PBEsol predicts that SrPtSb (strontium platinum antimonide) (P-6m2, no. 187) has a cell volume per atom of 26.1 Å³/atom. PBEsol gives Al6PN5 (P31m, no. 157) a cell volume per atom of 11.7 Å³/atom. PET-OMAD-S (machine-learned potential) predicts that NbW2Si6 (niobium tungsten silicide) (C222, no. 21) (uniaxial strain ε = +2% along [100]) has an energy relative to the unstrained structure of 5.148 meV/atom and an applied uniaxial stress (σ > 0 for tension) of 5.933 GPa. PBEsol predicts that BaGeZr2O6 (Pmm2, no. 25) (remark: without LO-TO splitting) has a highest-frequency Γ mode without LO–TO splitting of 708 cm⁻¹. PBE+D3(BJ) gives CaBrCl (P2/m) an effective mass of electrons of 0.80 mₑ. PET-OMAD-S (machine-learned potential) predicts that ordered In0.5Al0.5N (Pna2_1, no. 33) has a ΔE relative to I-42d of -17.05 meV/atom. r²SCAN predicts that K2MnSe2O7 (P-42_1m, no. 113) has a net magnetization of 0.00 Bohr magnetons per atom. r²SCAN predicts that pyrochlore La2Ti2O7 (Fd-3m, no. 227) (+2% isotropic strain within the (110) plane) has an energy relative to the unstrained structure of 10.27 meV/atom and an average in-plane stress (tensile positive) of 6.504 GPa. GLLB-SC gives ordered AlP0.5As0.5 (R3m, no. 160) (under biaxial strain of +3.6% in the (0001) plane, other dimensions fixed) a calculated minimum direct band gap of 3.042 eV. PBE predicts that PbSiGe2 (Cm, no. 8) (in the SnSiGe2 lattice) has a mean nearest-neighbour (NN) spacing of 2.474 Å and a mean distance d_avg of the 4 nearest atoms from the Pb site of 2.675 Å. r²SCAN predicts that FeS (iron sulfide) (Pnma, no. 62) (remark: doubtful: it includes the strain energy of another functional's geometry) has a ΔHf of -0.14 eV atom⁻¹. Measurements on FeS (α, P-62c) find a formation enthalpy of -95.1 kJ/mol. BLYP predicts that NaAgCl2 (sodium silver chloride) (P4/mmm, no. 123) has a ΔHf of -1.33 eV atom⁻¹. PET-OMat-S (machine-learned potential) gives ordered Hf0.5Ti0.5Si2 (F222, no. 22) a cell volume per atom of 15.3 Å³/atom. PET-MAD-S 1.6 (machine-learned potential) gives ordered Ge2.5Si0.5N4 (I-4, no. 82) (-2.4% isotropic strain within the (001) plane) a cell volume per atom of 10.7 Å³/atom. MACE-MPA-0 (machine-learned potential) predicts that ordered In0.75Al0.125Ga0.125S (Amm2, no. 38) (-1.2% isotropic strain within the (010) plane) has a cell volume per atom of 26.7 Å³/atom. PBEsol predicts that AsNbO4 (Pna2_1, no. 33) (uniaxial strain ε = +0.8% along [001]) has an energy relative to the unstrained structure of 0.345 meV/atom and an applied uniaxial stress (σ > 0 for tension) of 1.219 GPa. HSE06@PBE gives Y3AlO6 (yttrium aluminum oxide) (R3, no. 146) (uniaxial strain ε = -1.2% along [11-20]) a calculated minimum direct band gap of 6.554 eV. HSE06@PBE predicts that ordered Al0.5In0.5GaO3 (P-3m1, no. 164) (+1.5% isotropic strain within the (10-10) plane) has a calculated VBM–CBM gap of 3.38 eV. PBEsol predicts that CaSrSn2O6 (P4/mmm) has a ΔHf of -2.25 eV atom⁻¹. PBE predicts that ScTaO4 (Cmmm) (remark: without LO-TO splitting) has a highest-frequency Γ mode without LO–TO splitting of 791 cm⁻¹. PBE predicts that ordered SnGe0.5Si1.5N4 (Pm, no. 6) has a cell volume per atom of 12.9 Å³/atom. TPSS predicts that Mg2GeSiO6 (Cc) (+3.6% uniaxial strain along [010]) has an effective mass of electrons of 0.44 mₑ. PBEsol predicts that MoCSi (I4mm, no. 107) (remark: doubtful: the cell is unstable against strain in DFT) has a C11 of 339.1 GPa, a C12 of 34.12 GPa, a C13 of 56.59 GPa, a C33 of 232.7 GPa and a C44 of -111.2 GPa. PBE gives Y2PCl3 (P4/mmm) (-3% biaxial strain in the (100) plane) a cell volume per atom of 25.8 Å³/atom. PBE+D3(BJ) gives CuBiPCl (P3m1, no. 156) a harmonic mean of the directional hole effective masses of 0.822 mₑ. PW91 predicts that HfMoCN (P-6, no. 174) (pressurized to 12 GPa) has a near-Fermi-level density of states (DOS, window half-width ≈ 0.4 eV) of 0.309 states/eV per atom. PET-OMAD-S (machine-learned potential) gives monoclinic CoGe (-1.2% isotropic strain within the (001) plane) an energy relative to the unstrained structure of 3.535 meV/atom and an average in-plane stress (tensile positive) of -3.721 GPa. LDA predicts that Ge2SbAlTe5 (P3m1, no. 156) (pressurized to 6 GPa) has a cell volume per atom of 24.4 Å³/atom. PBE+rVV10L predicts that Y3Si6N11 (P4bm, no. 100) has a calculated VBM–CBM gap of 3.05 eV. r²SCAN predicts that FeNi3B4 (iron nickel boride) (Pm, no. 6) (+5.4% shear deformation between [010] and [001]) (remark: doubtful: it includes the strain energy of another functional's geometry) has an energy relative to the unstrained structure of 11.86 meV/atom. GFN1-xTB (tight binding) gives ordered Ge0.3Si0.7 (Imm2, no. 44) (+1.6% isotropic strain within the (001) plane) a cell volume per atom of 23.0 Å³/atom. PET-MAD-S 1.6+D3(BJ) (machine-learned potential) predicts that wurtzite CdS (P6_3mc, no. 186) (-1.2% isotropic strain within the (0001) plane) has an energy relative to the unstrained structure of 2.047 meV/atom and an average in-plane stress (tensile positive) of -1.090 GPa.